Calculated properties

formula; space group; case; theory; remark; distance between the Ru-Ru neighbours that the load stretches most (at 0% tensile strain) [Å]; distance between the Ru-Ru neighbours that the load stretches most (at 1% tensile strain) [Å]; distance between the Ru-Ru neighbours that the load stretches most (at 2.5% tensile strain) [Å]; distance between the Ru-Ru neighbours that the load stretches most (at 5% tensile strain) [Å]; distance between the Ru-Ru neighbours that the load stretches most (at 7.5% tensile strain) [Å]; distance between the Ru-Ru neighbours that the load stretches most (at 8.8% tensile strain) [Å]
Ru; P63/mmc; ordered alloy with Te on 1 of 16 Ru sites, neutral Ru15Te cell of symmetry P-6m2, in tension along [0001], other stresses relaxed; DFT (r2SCAN); run without spin, though a magnetic state lies lower at the highest stress; 2.726; 2.746; 2.779; 2.838; 2.906; 2.948